## Yb on InAlP2(001)
r2SCAN with HSE06 band edges results
remark: this method failed a lab check: a barrier's change between two contacts on one III–V crystal; this method failed a lab check: a barrier's change between two nitrides or other such compounds on Si or Ge
n-type Schottky barrier: 0.609 eV
p-type Schottky barrier: 1.62 eV

## cubic SrS(100)/hexagonal GdInO₃(101̄0) interface
r2SCAN+rVV10 results
work of separation (WoS): 1.66 J/m2
shortest interatomic distance across the interface: 2.48 Å
interfacial dipole: -0.109 eV

## orthorhombic ZnSiN₂(100)/monoclinic HgCdO₂(100) stack
r2SCAN+rVV10 with HSE06 band edges results
valence band offset ΔEv (positive if lower in HgCdO₂): 0.257 eV
conduction band offset ΔEc (positive if lower in HgCdO₂): 3.29 eV

## bcc Ta(110)/hexagonal TaS₂(0001) interface
r2SCAN+rVV10 results
work of separation (WoS): 2.90 J/m2
shortest interatomic distance across the interface: 2.43 Å
contact potential difference Φ(Ta) − Φ(TaS₂): -1.25 eV

## tetragonal CoGa₃(001)/hexagonal YCuO₂(112̄2) interface
r2SCAN+rVV10 results
shortest interatomic distance across the interface: 1.84 Å
interfacial dipole: 0.765 eV

## α-Pt₂Si(112)/cubic GaAs(110) interface
r2SCAN+rVV10 results
shortest interatomic distance across the interface: 2.47 Å
interfacial dipole: 0.768 eV

## C2/c BiVO4(010) on I41/a AgTcO4(001)
r2SCAN+rVV10 results
work of separation (WoS): 0.974 J/m2
shortest interatomic distance across the interface: 2.48 Å
interfacial dipole: 0.0985 eV

## cubic GaSb(110)/chalcopyrite AgAlTe₂(110) stack
r2SCAN+rVV10 with HSE06 band edges results
valence band offset ΔEv (positive if lower in AgAlTe₂): 0.866 eV
conduction band offset ΔEc (positive if lower in AgAlTe₂): -0.482 eV

## MoTeSe/Bi₂Te₃ heterobilayer
r2SCAN+rVV10 with HSE06 band edges results
remark: this method failed a lab check: barrier for holes
valence band offset ΔEv (positive if lower in MoTeSe): 0.146 eV

## Sc2ZrTe4 (space group C2/m)
r2SCAN+rVV10 results
theoretical density: 5.82 g/cc
energy relative to competing phases: 30 meV per atom
atomization energy per atom: 4.80 eV/atom
Fermi-level density of states: 0.23 per eV per atom

## rhombohedral KPrTe₂(101̄4) contacted by fcc Au(111), coincidence cell 3
r2SCAN+rVV10 with HSE06 band edges results
remark: this method failed a lab check: a barrier's change between two metals on one substrate; 4f levels left out
n-type Schottky barrier: 0.854 eV
p-type Schottky barrier: 0.747 eV

## CdTe–CdSe₀.₁₂₅Te₀.₈₇₅ heterointerface grown on CdTe(001)
HSE06+SOC results
conduction band offset ΔEc (positive if lower in CdTe): -0.153 eV
valence band offset ΔEv (positive if lower in CdSe₀.₁₂₅Te₀.₈₇₅): 0.0283 eV
calculated band gap Eg of CdTe: 1.27 eV
calculated band gap Eg of CdSe₀.₁₂₅Te₀.₈₇₅: 1.14 eV

## tetragonal Bi₂OS₂(001) contacted by trigonal NiTe₂(0001)
r2SCAN+rVV10 with HSE06 band edges results
remark: this method failed a lab check: a barrier's change between two metals on one substrate
p-type Schottky barrier: 0.899 eV

## bcc K(100)/monoclinic Ba₂Bi₂O₅(011) interface
r2SCAN+rVV10 results
shortest interatomic distance across the interface: 2.53 Å
interfacial dipole: 0.411 eV

## η2-AlCu(511̄) surface
r2SCAN results
WF: 4.67 eV

## Mn-Fe-Al compound Mn₂FeAl₃ (space group P4/mmm, no. 123)
r2SCAN results
theoretical density: 5.15 g/cc
energy relative to competing phases: 17 meV per atom
atomization energy per atom: 3.93 eV/atom
Fermi-level density of states: 0.48 per eV per atom